Simulation summary

With r2SCAN, we obtain for the (10-10) hexagonal Mg₃Y₃CuSi₂ surface (P-62m) (6.2 Å thick) a density of states within about 0.2 eV of the Fermi energy of 0.539 states/eV per atom.
Calculations on Ru2NiAl3 (P4/mmm) with MGGAC yield a computed band gap of 0.00 eV.
With HSE06, we obtain for vanadium at the Ti position in trigonal TiMo₃Si₂C₆ (P3m1) (1 in every 4 substituted) a density of states within about 0.4 eV of the Fermi energy of 0.294 states/eV per atom.
Calculations on Au at the Ru position in rhombohedral Sc₄RuZnGa₂ (R-3m) (1 in every 4 substituted) with HSE06 yield a density of states within about 0.4 eV of the Fermi energy of 0.354 states/eV per atom.
With PET-OMAD-S (machine-learned potential), we obtain for the (010) orthorhombic Mg₄La₂PtCu surface (Amm2) (8.7 Å thick) a specific surface energy of 0.84 J m-2.
With r2SCAN, we obtain for the (010) orthorhombic YWB₄ surface (Pbam) (11.6 Å thick) a specific surface energy of 2.70 J m-2.
With mBEEF, we obtain for Bi at the Ti position in orthorhombic AgCrTiS₄ (I2₁2₁2₁) (1 in every 4 substituted) (remark: doubtful: the moment doesn't fit the electron count, so bands are partly filled on this k-mesh) a net spin magnetisation per cell of 11.11 μ_B and a maximum atom-resolved spin moment of 3.009 μ_B.
With HISS+SOC, we obtain for CsRb4I5 (Immm) a computed direct gap Eg,dir of 4.817 eV and an orientationally averaged effective hole mass (harmonic average) of 1.122 m_0.
Calculations on In at the Ni position in monoclinic nickel tungsten oxide (P2/c) (1 in every 4 substituted) with AM05 (remark: not the ground state) yield a net spin magnetisation per cell of 5 μ_B and a maximum atom-resolved spin moment of 1.378 μ_B.
Calculations on tetragonal Ca₅Ga (P4/mmm) with vdW-DF3-opt2 (remark: doubtful: it includes the strain energy of another functional's geometry) yield a heat of formation of -0.16 eV per atom.
Calculations on a neutral Zr-on-Zn antisite defect in orthorhombic ZrAgZnSn (Pmmm) (supercell size: 32 atoms, reference: pure elements) with PET-OMat-S (machine-learned potential) yield a formation enthalpy of 0.28 eV.
Calculations on Ti4Tl3InSn4 (Cm) with PBEsol (remark: doubtful: the cell and its end members may not have kept one structure) yield an excess enthalpy over a mechanical mixture of Cmcm TiInSn and Cmcm TiTlSn of 46.29 meV/atom.
With PBEsol, we obtain for a neutral Ti monovacancy (15-fold site) in hexagonal Ti₅Pt₃ (P6₃/mcm) (32-atom supercell) a density of states within about 0.4 eV of the Fermi energy of 1.165 states/eV per atom.
Calculations on the (100) tetragonal Ti₄CoCu₃ surface (I4mm) (6.4 Å thick) with HSE06 yield a computed band gap of 0.00 eV.
With r2SCAN+rVV10, we obtain for Cu at the Ca position in rhombohedral CaMnF₆ (R-3) (1 in every 4 substituted) a substitution energy E_sub of 8.09 eV.
With r2SCAN+SOC, we obtain for the (10-10) trigonal Ti₂Rh₃Cu surface (P-3m1) (3.7 Å thick) (remark: doubtful: it includes the strain energy of another functional's geometry) a specific surface energy of 2.41 J m-2.
With r2SCAN+D3(BJ)+SOC, we obtain for the (100) surface of LaAg2Si2 (I4/mmm) (8.5 Å film) an E_vac − EF of 3.83 eV.
With PBEsol, we obtain for a neutral Si monovacancy in hexagonal Zr₂Cr₃Si (P6₃/mmc) (supercell size: 36 atoms, reference: pure elements) a formation enthalpy of 4.80 eV.
With HSE06, we obtain for a sheet of tetragonal FeMoO₄Cl (P4/nmm) (1-layer) (remark: not the ground state) a computed band gap of 3.09 eV.
With PBEsol, we obtain for Hf5Nb3In4 (Cm) (remark: doubtful: it relaxed to a cell whose proportions differ from the given one's by over 8%) a heat of formation of -0.11 eV per atom.
With PBEsol, we obtain for CaRh2GaGe (I4mm) a V/N of 17.7 A^3/atom.
With BEEF-vdW, we obtain for trigonal CoNiCu₄ (P3m1) (remark: doubtful: it includes the strain energy of another functional's geometry) a heat of formation of 0.07 eV per atom.
Calculations on RbScHgF6 (P312) with LDA (remark: doubtful: it includes the strain energy of another functional's geometry) yield a heat of formation of -3.13 eV per atom.
With HSE06, we obtain for the (110) surface of Ra2PbTeO6 (Fm-3m) (6.2 Å film) an average nearest-neighbor distance of 2.114 Å, a height difference between the highest and lowest nuclei in the film of 4.771 Å and a shortest interatomic distance d_min of 1.862 Å.
With HISS, we obtain for tetragonal Rh₄PtGa₅ (P4/mmm) a density of states within about 0.2 eV of the Fermi energy of 0.229 states/eV per atom.
With PBEsol, we obtain for Mn at the Mo position in tetragonal TaMo₂ (I4/mmm) (1 in every 18 substituted) (remark: doubtful) a substitution energy E_sub of 0.56 eV.
Calculations on HfFe4Ge2 (P42/mnm) with PBEsol (remark: without LO-TO splitting) yield a highest Γ-point phonon frequency of 360 cm^-1.
Calculations on the (110) cubic ZrIrCuAl surface (F-43m) (6.6 Å thick) with MS1 yield a density of states within about 0.2 eV of the Fermi energy of 0.593 states/eV per atom.
With HSE06, we obtain for a neutral Cl monovacancy (site 1 of 2) in rhombohedral KNa₂YCl₆ (R3) (30-atom supercell) a computed widest DOS gap near the Fermi level EF of 4.535 eV, a computed energy gap between occupied and unoccupied states of 1.058 eV, a net spin magnetisation per cell of 1 μ_B and a maximum atom-resolved spin moment of 0.138 μ_B.
With HISS, we obtain for a sheet of Sb6S2Se2Te5 (C2/m) (1 layer) a computed direct gap Eg,dir of 1.265 eV.
Calculations on the (010) orthorhombic Cs₂NiPo₂ surface (Immm) (4.2 Å thick) with HSE12 (remark: doubtful: the gap is so narrow that the bands may be crossed or inverted) yield a computed direct gap Eg,dir of 0.138 eV.
Calculations on C at the N position (site 4 of 4) in monoclinic ordered Y₃Sc₀.₅In₀.₅N₄ (P2/m) (6.25% C-doped) with r2SCAN (remark: doubtful: the moment doesn't fit the electron count, so bands are partly filled on this k-mesh) yield a computed widest DOS gap near the Fermi level EF of 0.329 eV and a computed energy gap between occupied and unoccupied states of 0.000 eV.